ScMgZn2 in P63/mmc was studied in r2SCAN, where its calculated band gap equals 0.00 eV.